Simulation summary

| formula | case | theory | remark | site-averaged magnitude of C_Q for ¹⁷O (31 sites) [MHz] | ¹⁷O NMR quadrupolar coupling magnitude abs(C_Q), lowest of 31 sites [MHz] | 31-site maximum of the magnitude of C_Q = eQV_zz/h for O-17 [MHz] | ¹⁷O C_Q magnitude std. dev. (1σ, 31 sites) [MHz] | 3-site mean of the magnitude of C_Q = eQV_zz/h for O-17 bound to 1 Ga and 2 Zn [MHz] | 4-site mean of the magnitude of C_Q = eQV_zz/h for O-17 bound to 2 In and 1 Ga [MHz] |
|---|---|---|---|---|---|---|---|---|---|
| reduced-density amorphous InGaZnO4 (ρ = 5.53 g cm⁻³) | O atom (of those within 4 Å) whose 1s level changes most at interstitial H (charge -1) | HSE06 on r²SCAN geometries | such values missed their lab check; a learned potential made the glass; some sites include a lasting rearrangement of the glass; most sites probably have a lower form | 3.74 | 0.61 | 6.15 | 1.40 | 4.75 | 5.12 |